[r2SCAN+rVV10] bare Ta(110), Si atom (in C3H9Si; bonded to 3 C, and to 3 Ta of the surface) of reacted SiMe3Cl (split into C3H9Si (on Ta) and Cl (on Ta)), coverage 0.81 per nm² (remark: other products may be lower): shortest Si-C bond distance = 1.89 Å, Si-C bond length (max) = 1.93 Å, distance from Si to the nearest surface Ta atom = 2.74 Å, Si-Ta bond length to surface (max) = 2.79 Å, vertical distance above the highest heavy atom of the adsorbate-free surface = 2.3 Å